TiO2 in the anatase structure with 1 Ti vacancy accompanying 2 Ti-site W per 16 formula units, lowest in energy of the arrangements tried, cell shape and volume relaxed, space group C2, parent anatase cell axes with a ≤ b; r2SCAN+rVV10 (remark: not checked against measurements; includes local shifts around the defects); average a-axis polar displacement of titanium atoms 0.008 Å; average Ti polar off-centering along b 0.008 Å; avg. Ti polar shift ∥ c 0.000 Å; ionic polarisation (point-charge model, formal valences) 2.7 μC/cm²
BaTiO3–CaTiO3 perovskite superlattice with (111) orientation, period of 3 + 1 cation planes, relaxed to zero stress, space group P1, axes a_pc ≤ b_pc ≤ c_pc; DFT-PBEsol (remark: not checked against measurements); average a-axis polar displacement of titanium atoms 0.002 Å; average Ti polar off-centering along b 0.045 Å; avg. Ti polar shift ∥ c 0.191 Å
perovskite (BaTiO3)_8 cell with La occupying 1 and Na occupying 1 of the Ba positions, minimum-energy configuration among those sampled, fully optimized, Cm symmetry, a ≤ b ≤ c in pseudocubic notation; r2SCAN+rVV10 (remark: not checked against measurements; includes local shifts around the defects); average a-axis polar displacement of titanium atoms 0.067 Å; average Ti polar off-centering along b 0.100 Å; avg. Ti polar shift ∥ c 0.100 Å
perovskite-type PbTiO3 in which zirconium replaces 4 of the titanium atoms in 8 formula units, 1 SQS, stress = 0, SG Cc, pseudocubic a ≤ b ≤ c; DFT (LDA) (remark: not checked against measurements; includes local shifts around the defects); average a-axis polar displacement of titanium atoms 0.116 Å; average Ti polar off-centering along b 0.176 Å; avg. Ti polar shift ∥ c 0.176 Å
La/Sc co-doped BaTiO3 perovskite (4 La replacing Ba and 4 Sc replacing Ti per 8 f.u.), 1 SQS, stress = 0, SG Cc, pseudocubic a ≤ b ≤ c; DFT (LDA) (remark: not checked against measurements; includes local shifts around the defects); average a-axis polar displacement of titanium atoms 0.063 Å; average Ti polar off-centering along b 0.063 Å; avg. Ti polar shift ∥ c 0.071 Å
anatase TiO2 co-doped with 1 V on Ti and 1 N on O sites per 16 formula units, lowest-energy configuration found, zero stress, space group Pm, axes of the ideal anatase cell with a ≤ b; r2SCAN+rVV10 (remark: not checked against measurements; includes local shifts around the defects); average a-axis polar displacement of titanium atoms 0.000 Å; average Ti polar off-centering along b 0.003 Å; avg. Ti polar shift ∥ c 0.004 Å; ionic polarisation (point-charge model, formal valences) 4.8 μC/cm²
16-formula-unit anatase TiO2 cell containing 1 substitutional Dy_Ti and 1 interstitial H_i, lowest-energy configuration found, zero stress, space group Pm, axes of the ideal anatase cell with a ≤ b; DFT-PBEsol (remark: not checked against measurements; functionals disagree on whether it's polar; includes local shifts around the defects); average a-axis polar displacement of titanium atoms 0.000 Å; average Ti polar off-centering along b 0.003 Å; avg. Ti polar shift ∥ c 0.003 Å; ionic polarisation (point-charge model, formal valences) 0.8 μC/cm²
Ca-deficient perovskite CaTiO3 with 1 Ca-site vacancy and 2 Ca-site Nd per 8 f.u., lowest-energy ordering among those sampled, stress-free, SG Pmm2, pseudocubic lattice parameters ordered a ≤ b ≤ c; DFT (LDA) (remark: not checked against measurements; the perovskite cell's tilts and polarity may come from its cation order; includes local shifts around the defects); average a-axis polar displacement of titanium atoms 0.000 Å; average Ti polar off-centering along b 0.000 Å; avg. Ti polar shift ∥ c 0.126 Å
anatase TiO2 with 1 W for Ti and 2 N for O in 16 formula units, lowest arrangement found, stress-free, space group Pm, the ideal anatase cell's axes a ≤ b; r2SCAN+rVV10 (remark: not checked against measurements; includes local shifts around the defects); average a-axis polar displacement of titanium atoms 0.000 Å; average Ti polar off-centering along b 0.000 Å; avg. Ti polar shift ∥ c 0.001 Å; ionic polarisation (point-charge model, formal valences) 4.4 μC/cm²
anatase TiO2 supercell of 16 formula units with 2 La and 1 W substituting for Ti, lowest in energy of the arrangements tried, cell shape and volume relaxed, space group P1, parent anatase cell axes with a ≤ b; r2SCAN+rVV10 (remark: not checked against measurements; includes local shifts around the defects); average a-axis polar displacement of titanium atoms 0.002 Å; average Ti polar off-centering along b 0.013 Å; avg. Ti polar shift ∥ c 0.010 Å
anatase TiO2 supercell of 16 formula units with 1 Lu and 1 Ta substituting for Ti, lowest-energy configuration found, zero stress, space group Pm, axes of the ideal anatase cell with a ≤ b; DFT (LDA) (remark: not checked against measurements; includes local shifts around the defects); average a-axis polar displacement of titanium atoms 0.001 Å; average Ti polar off-centering along b 0.000 Å; avg. Ti polar shift ∥ c 0.002 Å; ionic polarisation (point-charge model, formal valences) 0.5 μC/cm²
anatase TiO2 co-doped with 1 Lu on Ti and 1 F on O sites per 16 formula units, lowest-energy configuration found, zero stress, space group Pm, axes of the ideal anatase cell with a ≤ b; DFT-PBEsol (remark: not checked against measurements; functionals disagree on whether it's polar; includes local shifts around the defects); average a-axis polar displacement of titanium atoms 0.000 Å; average Ti polar off-centering along b 0.005 Å; avg. Ti polar shift ∥ c 0.018 Å
Sr5Ti4O13:Pb (Ruddlesden-Popper structure, 1 Pb in place of Sr per 2 f.u.), unstressed, P1 symmetry, parent RP cell axes ordered a ≤ b; r2SCAN+rVV10 (remark: not checked against measurements; includes local shifts around the defects); average a-axis polar displacement of titanium atoms 0.001 Å; average Ti polar off-centering along b 0.026 Å; avg. Ti polar shift ∥ c 0.006 Å
(Ga, Cl) co-doped rutile TiO2 with 1 Ga replacing Ti and 1 Cl replacing O in 16 formula units, most stable configuration found, cell and ions fully relaxed, Cm symmetry, ideal rutile axes (a ≤ b); DFT (LDA) (remark: not checked against measurements; the rutile cell can't hold a distortion that may lower it; undoped rutile TiO2 comes out much too soft; includes local shifts around the defects); average a-axis polar displacement of titanium atoms 0.060 Å; average Ti polar off-centering along b 0.060 Å; avg. Ti polar shift ∥ c 0.013 Å
CaTiO3–CaHfO3 perovskite superlattice with (001) orientation, alternating 1 and 1 cation layers, zero stress, space group P21, pseudocubic axes with a ≤ b; DFT (LDA) (remark: not checked against measurements); average a-axis polar displacement of titanium atoms 0.062 Å; average Ti polar off-centering along b 0.000 Å; avg. Ti polar shift ∥ c 0.000 Å
rutile-type TiO2 with 2 In and 1 Mo substituted on the Ti sublattice per 16-formula-unit cell, lowest-energy arrangement identified, zero stress, space group P1, ideal rutile cell setting with a ≤ b; DFT-PBEsol (remark: not checked against measurements; the rutile cell can't hold a distortion that may lower it; undoped rutile TiO2 comes out much too soft; includes local shifts around the defects); average a-axis polar displacement of titanium atoms 0.028 Å; average Ti polar off-centering along b 0.040 Å; avg. Ti polar shift ∥ c 0.044 Å; ionic polarisation (point-charge model, formal valences) 12.7 μC/cm²